Computed values

Task: estimate the r2SCAN on r2SCAN+rVV10 geometries result for a free-standing rutile (P42/mnm) TiO2(110) slab with 6 cation layers (unpassivated slab, 2×1 in-plane supercell, 2 Gd in place of Ti and 1 missing O per 38 Å², dopants in the second cation plane) (remark: not checked against measurements).
Answer: solution energy (taking up bixbyite Gd2O3 and giving off rutile TiO2) 0.482 eV per Gd and change in E_vac(dopant side) − E_vac(far side) due to doping 0.28 eV